Computed values

r2SCAN on r2SCAN+rVV10 geometries gives a C atom (in C16H36MgN4; bonded to H, N and 2 C; one of 4 alike) of reacted bis(N,N'-diisopropylacetamidinato)magnesium (turned into C16H36MgN4 (with H2 from the slab, on O)) on low-cristobalite SiO2 (101) facet terminated by single silanols at 4.9/nm² (surface concentration Γ = 0.61 nm⁻²) (remark: other products may be lower) a net Bader charge of the carbon atom in the ground state of 0.40 e, a Bader charge of C with the core hole (hole charge included) of -0.74 e, an adsorbate Bader electron gain in the core-hole state (overstates charge transfer) of 0.07 and an initial-state C 1s CLS range over like atoms (max − min) of 0.44 eV.

r2SCAN on r2SCAN+rVV10 geometries gives a C atom (bonded to 3 H and N; one of 8 alike) of intact adsorbed Hf(NMe2)4 on Ru(0001)-(1×1)-H with H in all fcc hollows (surface concentration Γ = 0.99 nm⁻²) (remark: partly dissociated, with a bond stretched by over 18%; a bond of the surface opens) a net Bader charge of the carbon atom in the ground state of 0.42 e, a Bader charge of C with the core hole (hole charge included) of -0.75 e, an adsorbate Bader electron gain in the core-hole state (overstates charge transfer) of 0.48 and an initial-state C 1s CLS range over like atoms (max − min) of 0.43 eV.